Calculated properties

DFT-r2SCAN predicts that As_Ga near the Al2O3/In0.5Ga0.5As(110) interface (d = 0.9 Å from interface 2 on the In0.5Ga0.5As side, lower In0.5Ga0.5As (110) face contacting Al2O3, 3×As + 1×O coordination) (remark: one site in one model; one charge is only metastable; includes a wider rearrangement of the stack; not converged with the cell's size; the same calculation in HSE06 missed its lab check) has a transition level above valence band of In0.5Ga0.5As (0/-1) of 0.38 eV. DFT-r2SCAN predicts that an As-vacancy defect near the interface of pseudomorphically strained In0.5Ga0.5As on InP(001) (3.7 angstroms inside the In0.5Ga0.5As from interface 1, at a site with 2 Ga and 2 In bonds) (remark: one site in one model; one charge is only metastable; the defect moves or rebonds away from this site; not converged with the cell's size; the same calculation in HSE06 missed its lab check) has a transition level above valence band of In0.5Ga0.5As (-1/-3) of 0.80 eV and a transition level above valence band of In0.5Ga0.5As (-2/-3) of 0.72 eV. DFT-r2SCAN predicts that an As-vacancy defect near the interface of pseudomorphically strained In0.5Al0.5As on In0.5Ga0.5As(001) (5.1 angstroms inside the In0.5Al0.5As from interface 1, at a site with 2 Al and 2 In bonds) (remark: one site in one model; one charge is only metastable; the same calculation in HSE06 missed its lab check) has a transition level above valence band of In0.5Ga0.5As (+1/0) of 0.58 eV, a transition level above valence band of In0.5Ga0.5As (+1/-1) of 0.53 eV and a transition level above valence band of In0.5Ga0.5As (0/-1) of 0.48 eV.